Calculated properties

detailed balance with unit sticking on optB88-vdW//rev-vdW-DF2 run on CH3Cl adsorbed on Al/Cu-terminated θ-CuAl2(101) (remark: the same calculation in rev-vdW-DF2 missed its lab check on binding energies) finished: lg(k_des/s⁻¹) at T = 200 °C = 11.3, lg(k_des/s⁻¹) at T = 300 °C = 11.8, lg(k_des/s⁻¹) at T = 400 °C = 12.0
detailed balance with unit sticking on rev-vdW-DF2 run on HF on Rh(100) (remark: this method missed its lab check on binding energies) finished: lg(k_des/s⁻¹) at T = 200 °C = 11.4, lg(k_des/s⁻¹) at T = 300 °C = 11.7, lg(k_des/s⁻¹) at T = 400 °C = 11.8
detailed balance with unit sticking on rev-vdW-DF2 run on Al(CH3CH(CH2)CH3)2(Me-amd) adsorbed on Al-terminated Ni2Al3(10-11), Me-amd: N,N'-dimethylacetamidinate (remark: this method missed its lab check on binding energies) finished: lg(k_des/s⁻¹) at T = 200 °C = -2.7, lg(k_des/s⁻¹) at T = 300 °C = 1.6, lg(k_des/s⁻¹) at T = 400 °C = 4.6
detailed balance with unit sticking on optB88-vdW//rev-vdW-DF2 run on AlH3(N(CH3)3) adsorbate on Pt(111) (remark: the same calculation in rev-vdW-DF2 missed its lab check on binding energies) finished: lg(k_des/s⁻¹) at T = 200 °C = 9.4, lg(k_des/s⁻¹) at T = 300 °C = 10.4, lg(k_des/s⁻¹) at T = 400 °C = 11.1